Simulation summary

[r2SCAN+rVV10] Pca2₁ HfO₂ with 12.5% Al on cation sites, compensated by vacancies on 3.12% of O sites, Hf₂₈Al₄O₆₂ SQS supercell, one configuration, matched to the polar phase's (001) plane at 0% biaxial strain, own lowest-energy orientation: effective coordination of Al atoms = 5.0, mean bond length of aluminum atoms = 1.887 Å, effective coordination of Hf atoms = 6.3, mean bond length of hafnium atoms = 2.113 Å, effective coordination of O atoms = 3.1, mean bond length of oxygen atoms = 2.078 Å
[r2SCAN+rVV10] B1-phase Al₀.₆₇Sc₀.₃₃N with Mg occupying 4.17% and Si occupying 4.17% of cation sites, cell and ions relaxed to zero stress, single Al₂₈Sc₁₆Si₂Mg₂N₄₈ SQS cell: effective coordination of Al atoms = 5.8, mean bond length of aluminum atoms = 2.066 Å, effective coordination of Sc atoms = 5.9, mean bond length of scandium atoms = 2.163 Å, effective coordination of Mg atoms = 5.8, mean bond length of magnesium atoms = 2.159 Å
[r2SCAN+rVV10] wurtzite AlN doped with 8.33% Fe on the cation sites, cell and ions relaxed to zero stress, single Al₄₄Fe₄N₄₈ SQS cell: effective coordination of Al atoms = 4.0, mean bond length of aluminum atoms = 1.890 Å, effective coordination of Fe atoms = 4.0, mean bond length of iron atoms = 1.960 Å, effective coordination of N atoms = 4.0, mean bond length of nitrogen atoms = 1.895 Å
[r2SCAN+rVV10] layered hexagonal phase of AlN containing magnesium at 8.33% and silicon at 8.33% of the cation sites, constrained to stay flat, lattice-matched in plane to wurtzite (0001), biaxially strained by +1%, one SQS supercell (Al₄₀Mg₄Si₄N₄₈): effective coordination of Al atoms = 3.8, mean bond length of aluminum atoms = 1.850 Å, effective coordination of Mg atoms = 4.1, mean bond length of magnesium atoms = 1.962 Å, effective coordination of Si atoms = 3.7, mean bond length of silicon atoms = 1.760 Å